formula; symmetry; method; ρ [g/cm3]; formation energy ΔE_cp relative to the most competing phases [meV per atom]; cohesion energy [eV atom⁻¹]; N(E_F) [per eV per atom]
Pd3Cu12Si4; I-43d; DFT-r2SCAN; 8.49; 63; 4.24; 0.28